DFT results

Compound & System & Theory & Remark & Result \\
\hline
a single Fe adatom at a close-packed step of fcc Co(100) & - & transition-state theory on r2SCAN+rVV10 with RPBE's prefactor & this method missed its lab check on barriers; the prefactor is assumed, and may be tenfold off & step-down rate per path via exchange with a step-edge atom at 25 °C 31 s⁻¹; step-down rate per path via exchange with a step-edge atom at 100 °C 5100 s⁻¹; step-down rate per path via exchange with a step-edge atom at 250 °C 1.7e+06 s⁻¹; step-down rate per path via exchange with a step-edge atom at 400 °C 4.2e+07 s⁻¹ \\
zinc-blende gallium(III) arsenide & Na-on-Ga substitution, charge -1, spin 1/2, about C3v symmetry, nucleus: As with 4 Ga at 2.45 to 2.46 Å, 3.59 Å from the atom with the most spin, mean of 3 alike & HSE06 & - & ⁷⁵As nuclear quadrupole coupling constant 7.46 MHz; asymmetry parameter of the electric-field-gradient (EFG) tensor 0.37; site spin magnetisation (Voronoi-cell integration) 0.047 electrons; s-projected spin magnetization within the atom's PAW sphere 0.002 electrons; p-orbital spin population in the atom's PAW sphere 0.027 electrons; integrated d spin density inside the atomic PAW sphere 0.001 electrons \\
Sc_W defect 2.2 Å below the W(110) surface & - & RPBE on rescaled rev-vdW-DF2 geometries & the same calculation in rev-vdW-DF2 missed its lab check on pure metals & substitution energy of Sc for W relative to bulk Sc and bulk W 0.27 eV; energy of the impurity at this site relative to the same kind of site 4.4 Å deep (negative means more stable here) 0.09 eV \\
amorphous 2:1:3 indium-gallium-zinc oxide & In atom (neighbours O at 2.07, 2.14, 2.14, 2.20, 2.23 and 2.62 Å; nearest metal Zn at 2.86 Å; 2.53 Å from the defect) at interstitial H (charge +1; as a hydroxyl; nearest metals Zn at 2.4 Å, In at 2.5 Å, Zn at 2.7 Å, In at 2.7 Å and Ga at 3.0 Å) & r²SCAN & such values missed their lab check, which had only other elements; a learned potential made the glass; includes a lasting rearrangement of the glass & C_Q (e²qQ/h) of ¹¹⁵In -193 MHz; EFG tensor asymmetry 0.47 \\